First-principles data

## single layer of NbOI₂-type NbOCl₂, under +2% biaxial strain, relaxed from a polar initial structure
DFT-LDA results
remark: not checked against measurements
2D stress along the metal-oxygen chain axis (positive if tensile): 2.38 N/m
2D stress along the halogen-bridged axis (positive if tensile): 1.44 N/m